Calculated properties

crystal; symmetry; case; functional; remark; result
CsNi2S2; I4/mmm; -; DFT (r2SCAN); the magnetic order is undecided; magnetic moment per atom 0.00 μ_B/atom
monoclinic F24Ge2Sn4Ti3; P21/c; -; rev-vdW-DF2; -; computed band gap 2.84 eV
rhombohedral Bi2Cu3K3; R-3m; -; hybrid DFT (HSE06); -; computed band gap 1.68 eV
NaCaSb; Pnma; -; r2SCAN+rVV10; -; "ρ 3.57 g/cm3; cohesive energy (E_coh) 3.01 eV per atom"
monoclinic C4La2O6; C2/m; -; r2SCAN+rVV10; -; ΔE_f -1.86 eV per atom
NaAlMoO4F2; P21/c; -; DFT (r2SCAN); -; ΔE_f -2.78 eV per atom
anti-Ruddlesden-Popper Ca4OSb2; I4/mmm; -; DFT (r2SCAN); -; total (electronic + ionic) dielectric constant 24.9
hexagonal BiEr2In3O9; P63cm; temperature: 300; Boltzmann equation in PET-OMat, on a structure that the potential relaxed and DFT didn't; -; "coherence (tunnelling) conductivity normalised to total κ_L at 300 K (BTE, MLIP force constants) 8 %; fraction of the scattering of heat-carrying phonons arising from four-phonon (4ph) processes at 300 K in a Boltzmann transport calculation with a machine learning interatomic potential (MLIP) 8 %; phonon mean free path at 50% cumulative lattice thermal conductivity at 300 K (BTE, machine-learning potential) 58.0 nm"